rhombohedral LaAlO3 in R-3c, vacancy of O, in its lowest form at each charge; hybrid DFT (HSE06) (remark: rough, as the host's stress is far from linear; the supercell may bias an open shell's anisotropy; not checked against measurements); change in formation energy at a hydrostatic volume change of -1.5% (charge +1, Fermi level at the valence band top): -16 meV; change in formation energy at a hydrostatic volume change of +1.5% (charge +1, Fermi level at the valence band top): 8 meV; change in formation energy at +2% biaxial strain in the (001) plane (charge +1, Fermi level at the valence band top): 90 meV; change in formation energy at -1% strain under uniaxial stress along [100] in the most favourable orientation (charge +1, Fermi level at the valence band top): 66 meV; change in formation energy at +1% strain under uniaxial stress along [100] in the most favourable orientation (charge +1, Fermi level at the valence band top): 31 meV
the reaction Mo(NH3)(OH)* → Mo(NH2)(OH)* + H* on Mo/N-terminated β-Mo2N(001); rev-vdW-DF2 (remark: this method missed its lab check); activation barrier from the adsorbed reactant: 0.58 eV
isolated neutral Si–Hf diatomic system, lowest-energy state found, with respect to the isolated atoms; scalar-relativistic LDA (remark: not checked against measurements; lacks spin-orbit coupling, which matters here); interaction energy (1.5 Å apart): 10.20 eV; interaction energy (1.6 Å apart): 5.407 eV; interaction energy (1.8 Å apart): -0.279 eV; interaction energy (2 Å apart): -2.963 eV; interaction energy (2.2 Å apart): -3.906 eV
gas-phase dissociative ionization e⁻ + SiH2(nBu) → SiH(nBu)⁺ + H + 2 e⁻; B2GP-PLYP-D3(BJ)//ωB97X-D3(BJ) (remark: not checked against measurements); thermochemical threshold energy at 0 K: 10.32 eV